Simulation summary

polar orthorhombic (Pca21) Hf0.5Zr0.5O2 with Y on 6.25% of the cation sites and W on 3.12% of the cation sites (stress-free, one quasi-random Zr15Hf14Y2WO64 cell) was studied in r2SCAN+rVV10, where its Bader charge of Y (average) equals 2.25 e, its Bader charge of Hf (average) equals 2.73 e, its Bader charge of Zr (average) equals 2.69 e, its Bader charge of W (average) equals 3.14 e and its Bader charge of O (average) equals -1.35 e.